Simulation summary

2-electron reduction of aqueous [Sn(C2O4)(OH)3(H2O)]⁻ to [Sn(C2O4)(OH)(H2O)]⁻ with uptake of 2 H⁺ and loss of 2 H2O, ligand, in any protonation state: oxalate by ωB97M-V/SMD//B3LYP-D4 with 12 explicit outer waters (remark: the method's mean absolute error on like measurements is 0.19 V) -> standard reduction potential vs SHE 0.09 V
half-cell reaction [VOCl2(OH)(H2O)]⁻(aq) + H2O + H⁺(aq) + e⁻ ⇌ [VCl2(OH)2(H2O)2]⁻(aq) in water by r2SCAN-D4/SMD//B3LYP-D4 with no outer waters (remark: the same calculation in ωB97M-V/SMD missed its lab check; the method's mean absolute error on like measurements is 0.26 V) -> standard reduction potential vs SHE -0.24 V
2-electron reduction of aqueous [TeOF5(OH)]²⁻, with uptake of 2 H⁺, to [TeF5(OH)]²⁻ and H2O by ωB97M-V/SMD//B3LYP-D4 with no outer waters (remark: this method missed its lab check; the method's mean absolute error on like measurements is 0.49 V) -> standard reduction potential vs SHE 1.26 V
1−/2− redox pair of [TiF3(OH)2] in aqueous solution by ωB97M-V/SMD//B3LYP-D4 with 12 explicit outer waters (remark: the method's mean absolute error on like measurements is 0.19 V) -> standard reduction potential vs SHE -0.75 V
the aqueous half-reaction [TiOF2(OH)2]²⁻ + H2O + H⁺ + e⁻ ⇌ [TiF2(OH)3(H2O)]²⁻ by r2SCAN-D4/SMD//B3LYP-D4 with 12 explicit outer waters (remark: the method's mean absolute error on like measurements is 0.30 V) -> standard reduction potential vs SHE -1.12 V
one-electron reduction of aqueous [Cu(C6H5N3)2(H2O)4]²⁺ to [Cu(C6H5N3)2(H2O)2]⁺ and 2 H2O, ligand, in any protonation state: benzotriazole by ωB97M-V/SMD//B3LYP-D4 with 12 explicit outer waters (remark: the method's mean absolute error on like measurements is 0.19 V) -> standard reduction potential vs SHE 0.27 V
2-electron reduction of aqueous [TeO2F3(OH)]²⁻, with uptake of 2 H⁺, to [TeOF3(OH)]²⁻ and H2O by DLPNO-CCSD(T)/CBS//B3LYP-D4 plus ωB97M-V/SMD solvation with no outer waters (remark: the same calculation in ωB97M-V/SMD missed its lab check; the method's mean absolute error on like measurements is 0.29 V) -> standard reduction potential vs SHE 0.95 V
aqueous half-reaction [CuF4(H2O)2]⁻ + e⁻ ⇌ [CuF4(H2O)]²⁻ + H2O by ωB97M-V/SMD//B3LYP-D4 with 12 explicit outer waters (remark: the method's mean absolute error on like measurements is 0.19 V) -> standard reduction potential vs SHE 2.52 V
the aqueous half-reaction [SnCl2(H2O)4]²⁺ + 2 e⁻ ⇌ [SnCl2(H2O)] + 3 H2O by ωB97M-V/SMD//B3LYP-D4 with no outer waters and a literature proton hydration energy (remark: this method missed its lab check; the method's mean absolute error on like measurements is 0.49 V) -> standard reduction potential vs SHE 0.98 V
the aqueous half-reaction [Sn(C6H4O2)(OH)4]²⁻ + 2 H⁺ + 2 e⁻ ⇌ [Sn(C6H4O2)(OH)2]²⁻ + 2 H2O, ligand, in any protonation state: catecholate by ωB97M-V/SMD//B3LYP-D4 with no outer waters (remark: this method missed its lab check; the method's mean absolute error on like measurements is 0.49 V) -> standard reduction potential vs SHE -0.13 V
electrode reaction [Cu(C8H4O4)(H2O)5] + e⁻ = [Cu(C8H4O4)(H2O)2]⁻ + 3 H2O in aqueous solution, ligand, in any protonation state: phthalate by ωB97M-V/SMD//B3LYP-D4 with no outer waters and a literature proton hydration energy (remark: this method missed its lab check; the method's mean absolute error on like measurements is 0.49 V) -> standard reduction potential vs SHE 0.37 V
aqueous half-reaction [VO3F]²⁻ + H2O + H⁺ + e⁻ ⇌ [VOF(OH)3]²⁻ by PBE0-D3(BJ)/SMD//B3LYP-D4 with no outer waters (remark: the same calculation in ωB97M-V/SMD missed its lab check; the method's mean absolute error on like measurements is 0.38 V) -> standard reduction potential vs SHE 0.29 V
the aqueous half-reaction [Cu(C6H6NO6)(H2O)2]⁻ + e⁻ ⇌ [Cu(C6H6NO6)(H2O)]²⁻ + H2O, ligand, in any protonation state: nitrilotriacetate by LC-ωPBE-D3(BJ)/SMD//B3LYP-D4 with no outer waters and a literature proton hydration energy (remark: the same calculation in ωB97M-V/SMD missed its lab check; the method's mean absolute error on like measurements is 0.44 V) -> standard reduction potential vs SHE -0.34 V
aqueous half-reaction [WO3F(OH)]²⁻ + H2O + H⁺ + e⁻ ⇌ [WOF(OH)4]²⁻ by ωB97M-V/SMD//B3LYP-D4 with 12 explicit outer waters (remark: the method's mean absolute error on like measurements is 0.19 V) -> standard reduction potential vs SHE -0.41 V
the aqueous half-reaction [VF5(OH)]⁻ + e⁻ ⇌ [VF5(OH)]²⁻ by PBE0-D3(BJ)/SMD//B3LYP-D4 with no outer waters and a literature proton hydration energy (remark: the same calculation in ωB97M-V/SMD missed its lab check; the method's mean absolute error on like measurements is 0.38 V) -> standard reduction potential vs SHE 1.33 V
half-cell reaction [WOF(OH)3]⁻(aq) + H2O + H⁺(aq) + e⁻ ⇌ [WF(OH)4(H2O)]⁻(aq) in water by ωB97M-V/C-PCM//B3LYP-D4 with no outer waters (remark: the same calculation in ωB97M-V/SMD missed its lab check) -> standard reduction potential vs SHE -1.17 V
aqueous [Fe(CN)2(H2O)4]⁺/[Fe(CN)2(H2O)4] redox couple, ligand, in any protonation state: cyanide by PBE0-D3(BJ)/SMD//B3LYP-D4 with no outer waters and a literature proton hydration energy (remark: the same calculation in ωB97M-V/SMD missed its lab check; the method's mean absolute error on like measurements is 0.38 V) -> standard reduction potential vs SHE 1.50 V
aqueous half-reaction [TiO2Cl(OH)]²⁻ + H2O + H⁺ + e⁻ ⇌ [TiCl(OH)4]²⁻ by r2SCAN-D4/SMD//B3LYP-D4 with no outer waters (remark: the same calculation in ωB97M-V/SMD missed its lab check; the method's mean absolute error on like measurements is 0.26 V) -> standard reduction potential vs SHE -0.69 V
the aqueous half-reaction [TiOCl2(H2O)3] + e⁻ ⇌ [TiCl2(OH)2(H2O)2]⁻ by r2SCAN-D4/SMD//B3LYP-D4 with no outer waters and a literature proton hydration energy (remark: the same calculation in ωB97M-V/SMD missed its lab check; the method's mean absolute error on like measurements is 0.26 V; a structure keeps a stray imaginary mode) -> standard reduction potential vs SHE -0.82 V